Computed values

formula & functional & ionization potential [eV] \\
\hline
3C-germanium carbide(2 1 0) slab & r2SCAN & 5.00 \\